{"formula": "H-covered Si(001)-2×1 with unrebonded SB steps", "case": "reaction Si3H8(g) + H* → Si2H5* + SiH4(g) (exchange with a surface group; the molecule's Si atom gives one of its own H atoms to the leaving group, and takes the surface's) at a surface Si atom at a step's edge, 4.73 nm² cell", "xc": "transition-state theory on ωB97M-V//r2SCAN+rVV10", "remark": "not checked against measurements", "log10 of the rate of crossing the barrier in s⁻¹ (from the gas at 1 Torr, per free site, 400 °C)": -7.5, "log10 of the rate of crossing the barrier in s⁻¹ (from the gas at 1 Torr, per free site, 600 °C)": -5.4, "log10 of the rate of crossing the barrier in s⁻¹ (from the gas at 1 Torr, per free site, 800 °C)": -4.1, "log10 of the rate of crossing the barrier in s⁻¹ (from the gas at 1 Torr, per free site, 1000 °C)": -3.1, "log10 of the rate constant of crossing the barrier in s⁻¹ (from the adsorbed state, 400 °C)": 0.4, "log10 of the rate constant of crossing the barrier in s⁻¹ (from the adsorbed state, 600 °C)": 3.1}